Computed values

According to DFT (r2SCAN), Pt5NiAu4 (space group P4/mmm) (remark: doubtful) has a refractive index at 589 nm of 2.108 and an imaginary part of the refractive index at 589 nm of 4.163.